Simulation summary

Within r2SCAN+rVV10, the reaction Si-Si + HCl → Si-Cl + H-Si of one molecule with one Si-Si bond in non-crystalline SiOₓ of composition x = 1.5 (Si44O66 cell) (reactant complex, at a typical 2.33 Å Si–Si bond, attacked Si bonded to 3 O and 1 Si, leaving Si to 1 O and 3 Si at 104°, 108° and 114° to the bond) (remark: the glass is a bond-switching model) is found to have a Bader charge on the attacked Si atom of 2.23 e, a q_Bader(leaving Si) of 1.16 e, a q_Bader(Cl of the molecule) of -0.30 e and a partial charge (Bader) on the transferred H of 0.32 e. Within r2SCAN+rVV10, the reaction Si-O + H2S → Si-SH + H-O of one molecule with one Si-O bond in organosilicate glass (SiCOH) with 25% of its bridges as Si-CH2-Si (Si32C16O48H32 model) (at one 1.64 Å bond picked for a low transition state, with the attacked Si bonded to 3 O and 1 C, and the leaving O to 2 Si at an angle of 135° to the bond, before the molecule comes) (remark: the glass is a bond-switching model) is found to have a Bader charge on the attacked Si atom of 3.15 e and a q_Bader(leaving O) of -1.64 e. The reaction Si-O + H2 → Si-H + H-O of one molecule with one Si-O bond in non-crystalline MgSiO3 (encounter complex at a typical 1.73 Å bond, attacked Si 4-fold coordinated by O, leaving O bound to 2 Si and 1 Mg at 94° and 158° to the bond) was studied in r2SCAN+rVV10 (remark: a learned potential made the glass), where its Bader charge on the attacked Si atom equals 3.21 e, its q_Bader(leaving O) equals -1.66 e, its net atomic charge of the molecule's attacking H from Bader analysis equals 0.02 e and its partial charge (Bader) on the transferred H equals -0.06 e. The reaction Si-H + H2S → Si-SH + H2 of one molecule with one Si-H bond in hydrogenated amorphous Si network (H12Si108) in which 10% of the atoms are H (at one 1.5 Å bond picked for a low product, with the attacked Si bonded to 1 H and 3 Si, and the leaving H to 1 Si, before the molecule comes) was studied in r2SCAN+rVV10 (remark: a learned potential made the glass), where its Bader charge on the attacked Si atom equals 0.71 e and its q_Bader(leaving H) equals -0.63 e.